Simulation summary

| formula | system | theory | remark | C_Q(¹¹⁵In) [MHz] | quadrupolar asymmetry |
|---|---|---|---|---|---|
| low-density amorphous structure of InGaZnO4 at 5.24 grams per cubic centimetre | In atom (bonded to 5 O; 3.80 Å from the defect) at interstitial H (charge -1; as H on metal; nearest metals In at 1.8 Å, In at 1.9 Å, Zn at 2.8 Å, Zn at 3.0 Å and Zn at 3.3 Å) | DFT (r2SCAN) | such values missed their lab check, which had only other elements; a learned potential made the glass; usually not the lowest form at this charge; includes a lasting rearrangement of the glass; the sign means little, as η is near 1 | -245 | 0.96 |